Simulation summary

## (100) VNi₃ surface (Pmmn, No. 59), 4.0 Å thin film
r2SCAN+rVV10 results
workfunction: 5.15 eV

## (101̄0) Y₆AlTe₂ surface (P6̄2m, No. 189), 7.1 Å thin film
DFT (LDA) results
workfunction: 3.25 eV

## BaPdSn₃, (100)-oriented slab, approximately 10 Å thick, with Au on the outermost Pd sites
SG4 results
workfunction: 3.58 eV

## HfNb2Mo (P4/mmm), (110) surface, 6.8 Å film
DFT (r2SCAN) results
workfunction: 4.53 eV

## (100) Ca₂Ni surface (Cmcm, No. 63), 8.3 Å thin film
hybrid DFT (HSE06) results
workfunction: 2.72 eV

## (110) Ba₃LaS₄ surface (P2/c, No. 13), 11.1 Å thin film
hybrid DFT (HSE06) results
workfunction: 1.33 eV

## (112̄0) Co₃PtCu₃ surface (R3m, No. 160), 5.1 Å thin film
DFT (PBEsol) results
workfunction: 4.66 eV

## Hf₃Si₂, (101)-oriented slab, film thickness ~8 Å
vdW-DF3-opt2 results
workfunction: 4.01 eV

## (110) PdAgZn₂ surface (Fm3̄m, No. 225), 4.3 Å thin film
hybrid DFT (HSE06) results
workfunction: 4.10 eV

## Mg2NiAg (P4/mmm), (110) surface, 10.8 Å film
mBEEF results
workfunction: 4.07 eV

## (110) SrAu₃Sn₂ surface (C2/m, No. 12), 9.2 Å thin film
hybrid DFT (HSE06) results
workfunction: 3.57 eV

## Ti2TaC2N (P-3m1), (10-10) surface, 5.3 Å film
N12 results
workfunction: 3.78 eV

## Ca2PtAu (P21/m), (010) surface, 6.6 Å film
r2SCAN+SOC results
workfunction: 3.21 eV

## Ti4ZnGeC2 (P-6m2), (11-20) surface, 7.6 Å film
DFT (PBEsol) results
workfunction: 3.42 eV

## (110) InSn surface (I4₁/amd, No. 141), 5.1 Å thin film
DFT (PBEsol) results
workfunction: 4.17 eV

## (101̄0) Pd₅Sn surface (R32, No. 155), 6.9 Å thin film
HSE12s results
workfunction: 4.72 eV

## (101̄0) BaIr surface (P6₃/mmc, No. 194), 11.3 Å thin film
DFT (r2SCAN) results
remark: doubtful: the cells may differ in a second way, such as a distortion that only some of them made, so their differences needn't come from the stated change
workfunction: 2.89 eV

## MoPt4 (I4/m), (100) surface, 6.2 Å film
hybrid DFT (HSE06) results
workfunction: 5.23 eV

## (101̄0) MgYZn surface (P6̄2m, No. 189), 19.3 Å thin film
DFT (PBEsol) results
workfunction: 3.19 eV

## (101̄0) V₂ZnN surface (P6₃/mmc, No. 194), 9.9 Å thin film
r2SCAN+rVV10 results
workfunction: 4.22 eV

## (001) ScZr₄N₄ surface (I4/m, No. 87), 6.8 Å thin film
r2SCAN+SOC results
workfunction: 2.41 eV

## (001) Nb₄CrN₅ surface (I4/m, No. 87), 6.5 Å thin film
r2SCAN+rVV10 results
workfunction: 3.07 eV

## Pd₂InAl, (110)-oriented slab, approximately 9 Å thick, with Zn on the outermost Al sites
hybrid DFT (HSE06) results
workfunction: 4.59 eV

## (100) orthorhombic WB surface, 7.9 Å thin film
DFT (r2SCAN) results
workfunction: 4.84 eV

## Mo₂Se₃Te, substitutional As on the Se site (As_{Se}) (site 2 of 3) in a sheet, 1 out of 18
hybrid DFT (HSE06) results
remark: doubtful
workfunction: 5.65 eV

## MgTi₂Ir₂, (101)-oriented slab, around 11 Å in thickness, indices relative to the ordered structure's axes, outermost Ir exchanged for Co
hybrid DFT (HSE06) results
workfunction: 3.70 eV

## (010) Ag₅Al surface (Cmmm, No. 65), 12.1 Å thin film
DFT (LDA) results
workfunction: 4.64 eV

## (110) RhPt₅ surface (P4/mmm, No. 123), 7.8 Å thin film
DFT (PBEsol) results
workfunction: 5.67 eV

## (112̄0) Ti₂CuAl₄ surface (R3m, No. 160), 7.0 Å thin film
HSE12 results
workfunction: 3.82 eV

## PdNb2S3Se3 (Cm), sheet, 1 layer
r2SCAN+D3(BJ) results
remark: doubtful
workfunction: 5.30 eV

## (001) SbP₅ surface (P2₁/m, No. 11), 16.3 Å thin film
SG4 results
workfunction: 4.66 eV

## Rh4CoNi5 (C2/m), (100) surface, 12.8 Å film
DFT (LDA) results
workfunction: 4.78 eV